Simulation summary

With DFT (r2SCAN), we obtain for O at the Σ3 (112)[1-10] symmetric tilt grain boundary (coherent twin) in bcc W (interstitial, 2.71 solute atoms per nm²) a nearest-neighbor O-W distance (shortest) of 2.03 angstrom, a Bader partial charge on the O solute of -1.34 e and an expansion normal to the boundary relative to the clean boundary of 0.11 angstrom.